First-principles data

Task: estimate the the RPA on formation and cohesion (on PBEsol's orbitals) result for Co2AlSi2 (P-3m1) (remark: from ferromagnetic hcp Co).
Answer: formation energy from exact exchange plus RPA correlation (EXX+RPA) -0.42 eV/atom